Simulation summary

According to BEEF-vdW, a (0001) thin film of TaNi<sub>3</sub> (t ≈ 13 Å, outermost Ni atoms replaced with Co) has a density of states within about 0.2 eV of the Fermi energy of 0.785 states/eV per atom, a spin polarization P close to the Fermi level of -39.95 % and a maximum local spin moment of 0.393 μ_B.

According to DFT-HSE06, a (10-10) slab of trigonal CdGa<sub>2</sub>HfO<sub>6</sub> (space group P-3m1, no. 164) (5.9 Å thick film) has an IP of 6.71 eV.

At the DFT-r2SCAN level, a selenium atom occupying an indium lattice site (Se<sub>In</sub>) in corundum-type indium oxide (1 out of 16) shows an a of 5.514 Å, a c-axis lattice parameter of 14.71 Å, an average of the 6 shortest interatomic distances from the doping site of 2.177 Å and a ΔV/V (per-atom volumes) of 1.251 %.

At the MS-B86bl level, a sheet of Cr2PdTe6 (space group P-31m) (1 layer) shows a work function of 5.01 eV.

At the DFT-r2SCAN level, δ-Pd<sub>2</sub>Al<sub>3</sub> shows a density of states within about 0.4 eV of the Fermi energy of 0.222 states/eV per atom.

According to r2SCAN+SOC, a (110) slab of monoclinic La<sub>2</sub>NSeF (space group C2/m, no. 12) (3.8 Å thick film) (remark: doubtful: it includes the strain energy of another functional's geometry) has a surface energy of 0.88 J/m2.

According to DFT-HSE06, a neutral oxygen-site vacancy (V<sub>O</sub>) (site 2 of 2) in trigonal LaCu<sub>2</sub>InO<sub>4</sub> (space group P-3m1, no. 164) (32-site supercell) has a maximum atomic displacement in the host lattice of 0.385 Å.

According to PBEsol+DMFT, MnCo2Ni (space group P4/mmm) has a largest long-lived d-shell local moment in the paramagnetic state of 2.481 μ_B and a largest equal-time local magnetic moment of any d shell of 2.984 μ_B.

At the DFT-r2SCAN level, RaAg2SnS4 (space group I222) shows a hole effective mass m<sub>h</sub>* harmonically averaged over directions of 0.493 mₑ.

According to DFT-PBEsol, tetragonal LaRhSb<sub>2</sub> (space group P4/nmm, no. 129) has a calculated band-gap energy of 0.00 eV.

At the HISS level, a (11-20) slab of trigonal NiAuIn<sub>2</sub> (space group P-3m1, no. 164) (6.2 Å thick film) (remark: doubtful: it includes the strain energy of another functional's geometry) shows a surface energy of 0.95 J/m2.

At the DFT-HSE06 level, a (110) slab of tetragonal CrGeO<sub>4</sub> (space group I4<sub>1</sub>md, no. 109) (6.6 Å thick film) (remark: doubtful: the run may have ended in a false, metastable or unconverged electronic or spin state) shows a density of states within about 0.2 eV of the Fermi energy of 0.258 states/eV per atom, a spin polarization P close to the Fermi level of 100 % and a maximum local spin moment of 2.437 μ_B.